{"formula": "Mg at the Σ3 (112)[1-10] symmetric tilt grain boundary in fcc Cu", "case": "one solute atom per 0.63 nm²", "xc": "r2SCAN meta-GGA", "remark": "only its sign was checked against measurements", "change in ideal work of separation per segregant atom, Rice-Wang thermodynamic model, segregant at its most favourable site on either fracture surface (negative if embrittling) [eV]": -0.43, "change in work of separation per unit area (solute at its most stable site on either fracture surface) [J m⁻²]": -0.11}
{"formula": "O at the Rh(111)/Ti(0001) coincidence interface", "case": "areal solute density 1/1.00 nm⁻², commensurate 16:13 surface cells, θ = 13.9°, ε(Ti) = 1.6%, 1.6%", "xc": "GGA-PBEsol", "remark": "the same calculation in r2SCAN missed its lab check; an idealized interface, with no sites tried inside the Ti; a lower structure may exist; the conductor would break within itself first", "Δ(2γ_int) per solute atom in the Rice-Wang model, solute on the Ti fracture surface (negative = embrittling) [eV]": -1.57}
{"formula": "N at the Cu(111)/Ru(0001) coincidence interface", "case": "areal solute density 1/0.72 nm⁻², commensurate 13:12 surface cells, θ = 16.1°, ε(Ru) = -2.7%, -2.7%", "xc": "r2SCAN meta-GGA", "remark": "this method missed its lab check; an idealized interface, with no sites tried inside the Ru; the conductor would break within itself first", "Δ(2γ_int) per solute atom in the Rice-Wang model, solute on the Cu fracture surface (negative = embrittling) [eV]": 1.05, "ΔW_sep (solute on the Cu fracture surface) [J m⁻²]": 0.23}
{"formula": "S impurity in the Σ5 (001) twist GB of bcc Mo", "case": "one segregated atom for every 0.99 nm² of boundary", "xc": "GGA-PBEsol", "remark": "only its sign in r2SCAN was checked against measurements", "change in ideal work of separation per segregant atom, Rice-Wang thermodynamic model, segregant remaining at its as-fractured site (negative if embrittling) [eV]": -2.19}